C10H9NO3S (P-1) by r2SCAN+rVV10 shifted to the HSE06 gap => onset of direct absorption at 1 per μm 4.56 eV, calculated onset above band gap 0.02 eV, onset of direct absorption at 10 per μm 4.80 eV, direct absorption at 589 nm 0.00 per μm, efficiency of an ideal solar cell 0.5 μm thick by direct absorption 0.0 %
Hf3Fe8Sn (R3m) by r2SCAN => shear modulus 87.3 GPa, Young's modulus 221 GPa, Poisson ratio 0.26, density 10.5 g/cm³, hydrostatic bulk modulus 157 GPa, universal anisotropy index 0.17
V6O7F5 (P1) by r2SCAN+U shifted to the HSE06 gap => calculated onset above band gap 0.11 eV, onset of direct absorption at 10 per μm 1.76 eV, direct absorption at 589 nm 22 per μm, efficiency of an ideal solar cell 0.5 μm thick by direct absorption 27.3 %
BaSrSi (Pnma) by r2SCAN => elastic constant (C44) 7.0 GPa, elastic constant (C55) 13.3 GPa, elastic constant (C66) 17.8 GPa
Cu3S2Cl2 (P2/m) by r2SCAN => volume 18.1 Å³/atom
LaTl5Po4 (C2/m) by r2SCAN+rVV10 => electrons per atom (filled shells, Tl 6p) 1.2, band centre from the valence band top (filled shells, Tl 6p) -3.12 eV, electrons per atom (filled shells, Po 6p) 4.3, band centre from the valence band top (filled shells, Po 6p) -1.82 eV
CaZn2Ga4 (C2/m) by r2SCAN => electrons per atom (filled shells, Zn 3d) 10, band centre from the Fermi level (filled shells, Zn 3d) -7.74 eV, electrons per atom (filled shells, Ga 4s) 1.2, band centre from the Fermi level (filled shells, Ga 4s) -6.58 eV, electrons per atom (filled shells, Ga 4p) 2.5, band centre from the Fermi level (filled shells, Ga 4p) -3.39 eV
Rb2UCl6 (P21/c) by r2SCAN+U => band centre from the valence band top (filled shells, Cl 3p) -2.42 eV